Simulation summary

TeSe2 (P-3); HSE06 hybrid DFT; calculated least direct gap 0.75 eV